First-principles data

According to r2SCAN+rVV10, an ultrathin sheet of Ge1 Sb2 Se1 Te3 (remark: doubtful) has an ionization potential of 4.82 eV.

At the r2SCAN level, an ultrathin sheet of PbPtSe4 (lead platinum selenide) (lattice parameters set to SnPtSe4 values) shows an ionization potential of 5.53 eV.

According to PBE+D4, an ultrathin sheet of gallium(II) sulfide (GaS) (+1.5% in-plane uniaxial strain perpendicular to the shortest lattice vector) has an ionization potential of 6.33 eV.

According to PW91, an ultrathin sheet of S1 Se1 Ti1 (lattice parameters set to ZrSSe values) has an ionization potential of 5.79 eV.

According to PBEsol, an ultrathin sheet of S1 Se3 W2 (+2.4% in-plane biaxial strain) (remark: doubtful) has an ionization potential of 5.17 eV.

At the HSE06@PBE level, an ultrathin sheet of Ga2 In2 S1 Se3 (+2.4% in-plane biaxial strain) (remark: doubtful) shows an ionization potential of 6.40 eV.

According to LDA, an ultrathin sheet of chromium(III) chloride (CrCl3) (+3% in-plane biaxial strain) has an ionization potential of 6.63 eV.

According to HSE06, an ultrathin sheet of tungsten disulfide (WS2) has an ionization potential of 6.21 eV.